Calculated properties

Calculations on monoclinic ZnGePAs (010) (Cc) (7.8 Å thick film) with PBEsol yield an ionization potential of 5.1 eV.